First-principles data

crystal & symmetry & case & functional & remark & E_vac − EF [eV] \\
\hline
MgNiSn2 & Cmmm & (100) surface, 4.6 Å film & LDA & - & 4.33 \\
Pt4S2Se3Te3 & - & Bi dopant on a Te site (BiTe) (site 1 of 3) in a sheet, 1/6 substitution & SCAN+rVV10 & doubtful & 4.59 \\
Bi5Sb7 & - & (010) film, about 13 Å thick ({11-20} on the underlying hexagonal axes), with Sn for the outermost Sb & BEEF-vdW & - & 4.26 \\
Ti5Pd3 & P4/mmm & (110) surface, 10.2 Å film & HSE06 & - & 4.07 \\
hexagonal Mg6MnGa2 (10-10) & P-62m & film thickness 13.9 Å & HSE06 & not the ground state & 3.83 \\
tetragonal Sc4RuCo (100) & I422 & film thickness 6.3 Å & r2SCAN+rVV10 & - & 2.85 \\
cubic MgPd2Ga (110) & Fm-3m & film thickness 6.5 Å & r2SCAN-L & doubtful & 4.30 \\
tetragonal Pt5Zn4Ga (101) & P4/mmm & film thickness 8.4 Å & r²SCAN & - & 4.90 \\
HfTiNbSn & - & thin film exposing the (110) face, with a thickness of about 12 Å & rMS-RPBEl & - & 4.27 \\
tetragonal Fe2CoNi4 (110) & I4/mmm & film thickness 5.2 Å & r²SCAN & - & 4.64 \\
tetragonal TaPt (110) & P4/mmm & film thickness 5.9 Å & HSE06 & - & 4.55 \\
hexagonal ZrPdAg (11-20) & P63/mmc & film thickness 7.1 Å & r2SCAN+D3(BJ)+SOC & - & 3.89 \\